Compound, Space group, Theory, Bulk elastic modulus [GPa]
Th3Ni4Ge4, Immm, r²SCAN, 132